DFT results

* Zn8AuAg4 (space group Pmm2, #25): DFT (r2SCAN) average Bader volume of Ag 17.8 Å3, average Bader volume of Au 20.8 Å3, average Bader volume of Zn 13.8 Å3
* C15H11FO (space group Cc, #9): r²SCAN+rVV10 electron effective mass along b 2.1 m₀, electron m* (∥ c) 6.2 m₀